- D03 triiron aluminide, -2% biaxial strain parallel to (111): DFT-r2SCAN (remark: doubtful) orbital moment of the most magnetic element 0.051 μB, energy relative to the unstrained cell 9.295 meV/atom, mean in-plane stress, positive in tension -6.738 GPa